Simulation summary

* La2YPo3 (space group P-3m1): DFT-r2SCAN incompressibility 53 GPa
* Al₃Ni₂Mn (space group #164): DFT-r2SCAN incompressibility 142 GPa
* AgCu₂Pd₄H₃ (space group #107): r2SCAN+rVV10 incompressibility 168 GPa
* hexagonal silver(I) oxide: r2SCAN+rVV10 incompressibility 118 GPa
* barium metaniobate (BaNb₂O₆) (space group #160): DFT-r2SCAN incompressibility 133 GPa
* CdSb2 (space group Pna21): DFT-r2SCAN incompressibility 37 GPa
* GaNi₃O₇ (space group #2): DFT-r2SCAN incompressibility 127 GPa
* Tc₂Mo₃Si₃ (space group #87): DFT-r2SCAN incompressibility 263 GPa
* V₃B₂ (space group #127): DFT-r2SCAN incompressibility 270 GPa
* BiGa₄Sb₃ (space group #31): DFT-r2SCAN incompressibility 50 GPa
* TlGe2BO6 (space group I41/a): DFT-r2SCAN incompressibility 63 GPa
* hexagonal GST-147 (space group #164): r2SCAN+rVV10 incompressibility 34 GPa
* V₂BS (space group #194): DFT-PBEsol incompressibility 207 GPa
* In₂Ag₂Te₃Se (space group #5): r2SCAN+rVV10 incompressibility 46 GPa
* Si3N4 (space group P-6): DFT-r2SCAN incompressibility 245 GPa; vs experimental value: Si3N4 (β, P63/m): bulk modulus = 225 GPa (ceramic, sintered with 2 wt% Al2O3 and 6 wt% Y2O3, over 99.5% dense)
* HfVB₂O₆ (space group #148): r2SCAN+U incompressibility 161 GPa
* ordered Sn₀.₅Ge₀.₅O₂ (space group #14): DFT-r2SCAN incompressibility 222 GPa
* Sc₄NiN₃ (space group #99): DFT (LDA) incompressibility 187 GPa
* Al₂MgTe₄ (space group #82): r2SCAN+rVV10 incompressibility 32 GPa
* 6H-MoCr₂Ba₃O₉: r2SCAN+U incompressibility 140 GPa
* Si₃P₄ (space group #12): DFT-r2SCAN incompressibility 18 GPa
* Zn3In20SnO32 (space group P-43m): r2SCAN+rVV10 incompressibility 150 GPa
* BiNd₂N₂ (space group #139): r2SCAN+rVV10 incompressibility 46 GPa
* ordered Mg₀.₈Zn₀.₂O (space group #87): DFT-r2SCAN incompressibility 172 GPa
* Mg₇Dy (space group #63): DFT-r2SCAN incompressibility 40 GPa
* Pb₂Tl₂O₃ (space group #14): DFT-r2SCAN incompressibility 23 GPa
* Sc8AsSe7 (space group Fm-3m): DFT-r2SCAN incompressibility 87 GPa
* Hf2Co2SnSb (space group P321): DFT-r2SCAN incompressibility 144 GPa
* Pt₂B (space group #58): DFT-r2SCAN incompressibility 241 GPa
* FeMn₂KO₆ (space group #12): r2SCAN+U incompressibility 66 GPa
* Hf₆N₅ (space group #12): DFT-r2SCAN incompressibility 250 GPa
* Bi₃PbLi₄ (space group #139): DFT-PBEsol incompressibility 38 GPa